Calculations on ZrSi [Cmcm, orthorhombic] (0.2 at.% excess Si) with PBEsol + dilute-defect thermodynamics (remark: the same calculation in r2SCAN missed its lab check on diffusion in compounds; a lower path may exist) yield an effective activation energy at 300 °C of diffusion by the Zr interstitial, formation plus migration (along b) of 11.00 eV.